Simulation summary

Ti3Nb2In2 [C2/m]; r²SCAN; In 5p PDOS per atom integrated over occupied states: 2.5; DOS-weighted average of E − EF over occupied In 5p states: -2.52 eV